At the PBE level, a sheet of VTeSe (on the lattice of NbTeSe) (remark: without LO-TO splitting) shows a highest optical phonon frequency at Γ of 288 cm⁻¹.

According to PBE, hexagonal PtZn in P63/mmc (remark: without LO-TO splitting) has a highest optical phonon frequency at Γ of 194 cm⁻¹.

At the PET-OMat-S (machine-learned potential) level, trigonal Cd2SnS3 in P-3m1 (remark: without LO-TO splitting) shows a highest optical phonon frequency at Γ of 236 cm⁻¹.

At the rev-vdW-DF2 level, CdI2-type GeSe2 (in the SnSe2 lattice) (remark: without LO-TO splitting) shows a highest optical phonon frequency at Γ of 243 cm⁻¹.

According to SevenNet-l3i5 (machine-learned potential), rhombohedral Ti5AlSiC3 in R3m (remark: without LO-TO splitting) has a highest optical phonon frequency at Γ of 679 cm⁻¹.

According to PBEsol, orthorhombic MgCdZn2O4 in Amm2 (uniaxial ε_[010] = +1.6%, ε⊥ = 0) (remark: without LO-TO splitting) has a highest optical phonon frequency at Γ of 568 cm⁻¹.

At the PBE level, tetragonal CsPbCl2Br in P4/mmm (-3% uniaxial deformation along [100]) (remark: without LO-TO splitting) shows a highest optical phonon frequency at Γ of 151 cm⁻¹.

According to LDA, rhombohedral CdHgSSe in R3m (remark: without LO-TO splitting) has a highest optical phonon frequency at Γ of 265 cm⁻¹.